Simulation summary

Compound & Space group & System & Functional & Remark & Result \\
\hline
HfNiAl & P-62m & (10-10) surface, 17.7 Å film & PET-OMat-S (machine-learned potential) & - & surface energy 2.09 J/m² \\
Mg3VO4 & Pm-3m & Mo substituting for V, 1 in 4 & HSE06 & doubtful & computed widest gap near the Fermi level 0.910 eV \\
(112̄0) ZnCd₄SeTe₄ surface & R3m, rhombohedral & 8.9 Å film & r2SCAN & - & mean distance to the nearest neighbour 2.686 Å; distance between the film's outermost nuclei 7.558 Å; shortest distance between two atoms 2.589 Å \\
RhIr₃ & Pm3̄m, cubic & - & MS1 & doubtful & mean Fermi velocity 5.895 10⁵ m/s \\
AlYCO & R3̄m, rhombohedral & nitrogen atom occupying a carbon lattice site, 1 in 8 & r2SCAN+D3(BJ) & - & computed widest gap near the Fermi level 0.729 eV; computed gap between filled and empty levels 0.000 eV \\
Mn6Co6WGe5 & P-62m & far pair & PBEsol & - & lattice constant a 6.991 Å; lattice constant c 10.02 Å; shortest distance between the two W atoms 5.009 Å \\
Nb5VW4 & P4/mmm & - & r2SCAN & - & volume 16.6 Å³ per atom \\
(010) RuCs₄O₄ surface & C2/m, monoclinic & 13.2 Å film & PBEsol & - & largest spin moment on one atom 1.038 μB \\
ordered In₀.₅Ga₀.₅N & - & film with its surfaces parallel to the (100) planes, about 8 Å thick ({11-20} on the underlying hexagonal axes), with Al for the outermost In & HSE06 & - & computed band gap 2.15 eV \\
(100) double perovskite ReFeSr₂O₆ surface & I4/m, tetragonal & 5.5 Å film & r2SCAN & - & mean distance to the nearest neighbour 1.930 Å; distance between the film's outermost nuclei 5.443 Å; shortest distance between two atoms 1.723 Å \\
Ag₂Co₂Ru₅Nb₃ & Pm, monoclinic & neutral interstitial carbon atom, 24-atom cell & PBEsol & - & density of states within about 0.4 eV of the Fermi level 0.744 states/eV per atom; net spin moment of the cell 0.000 μB; largest spin moment on one atom 0.000 μB \\
A15 V₃Si & - & - & rev-vdW-DF2 & - & density of states within about 0.4 eV of the Fermi level 1.280 states/eV per atom \\
MgNbCo2 & Fm-3m & (110) surface, 8.4 Å film & r2SCAN & - & density of states within about 0.2 eV of the Fermi level 0.616 states/eV per atom; spin polarisation near the Fermi level 4.38 %; largest spin moment on one atom 1.357 μB \\
Al4PAs3 & Pmn21 & Be substituting for Al (site 3 of 4), 1 in 16 & HSE06 & - & computed widest gap near the Fermi level 1.952 eV; computed gap between filled and empty levels 0.000 eV \\
NiRuSi & P3m1, trigonal & platinum atom occupying a ruthenium lattice site (next to 5 Ni, 3 Ru and 6 Si), 8.33% Pt & r2SCAN & - & lattice constant a 4.019 Å; lattice constant c 5.094 Å; mean distance from the doped site to its 14 nearest neighbours 2.677 Å; change in volume per atom 0.680 % \\
Sc₂Te₃ & Immm, orthorhombic & neutral vacant scandium site, 45-atom cell, Te-rich & PBEsol & - & formation energy 1.54 eV \\
(100) MoTa₅ surface & C2/m, monoclinic & 9.8 Å film & r2SCAN+SOC & doubtful: it includes the strain energy of another functional's geometry & surface energy 2.79 J/m² \\
Ba2HoTaO6 & Fm-3m & (110) surface, 5.9 Å film & r2SCAN & - & electron affinity 2.55 eV \\
Y₃Ca₂S₆ & C2/m, monoclinic & nitrogen atom occupying a sulfur lattice site (site 2 of 2), 1 in 18 & PBEsol & - & density of states within about 0.4 eV of the Fermi level 0.185 states/eV per atom \\
RhKO₂ & R3̄m, rhombohedral & nitrogen atom occupying an oxygen lattice site, 7.14% N & PBEsol & - & net spin moment of the cell 1 μB; largest spin moment on one atom 0.236 μB \\
Ca₅SrS₆ & C2/m, monoclinic & arsenic atom occupying a sulfur lattice site (site 2 of 2), 1 in 24 & r2SCAN & doubtful: two programs disagree under PBEsol & largest spin moment on one atom 0.559 μB \\
MnIr₂Te₆ & C2/m, monoclinic & - & r2SCAN & - & magnetic moment 0.34 μB per atom \\
scheelite-type SrMoO4 & I41/a & Co substituting for Mo, 12.5% Co & r2SCAN & doubtful: the run may have ended in a false, metastable or unconverged electronic or spin state & net spin moment of the cell 3 μB; largest spin moment on one atom 1.754 μB \\
ordered InAs₀.₂₅Sb₀.₇₅ & I4̄2m, tetragonal & neutral antimony-on-arsenic antisite, 32-atom cell & PBEsol & - & computed gap between filled and empty levels 0.000 eV \\
tetragonal CuSrO₂ & - & vanadium atom occupying a strontium lattice site, 1 in 8 & r2SCAN & doubtful: it includes the strain energy of another functional's geometry & substitution energy 2.02 eV \\
ZrTe₂ & R3̄m, rhombohedral & two-dimensional (2D) nanosheet, 1 layer & r2SCAN+D3(BJ)-ATM+SOC & - & density of states within about 0.2 eV of the Fermi level 0.261 states/eV per atom \\
rhombohedral BaBiO3 & R-3 & Zr substituting for Ba, 1 in 8 & GAM & doubtful: it includes the strain energy of another functional's geometry & substitution energy -1.53 eV \\
Ni₃CoGe₂Si₂ & Amm2, orthorhombic & neutral vacant silicon site (10-fold site), 32-atom cell, from the pure elements & r2SCAN & - & formation energy 2.12 eV \\
(110) AlCo₃ surface & Fm3̄m, cubic & 7.9 Å film & WC & - & density of states within about 0.2 eV of the Fermi level 1.143 states/eV per atom; spin polarisation near the Fermi level -58.53 %; largest spin moment on one atom 1.775 μB \\
W₂Ca₃N₆ & - & film with its surfaces parallel to the (101) planes, about 8 Å thick (on the ordered crystal's own axes), with As for the outermost N & HSE06 & - & ionization energy 5.34 eV \\
(100) Sn₂Ag₂Ba surface & I4/mmm, tetragonal & 9.6 Å film & r2SCAN+SOC & - & surface energy 0.74 J/m² \\
AgAuB2O4 & C2 & - & HSE06+D3 & - & mean distance from Ag to its 2 nearest neighbours 2.201 Å; mean distance from Au to its 2 nearest neighbours 2.052 Å \\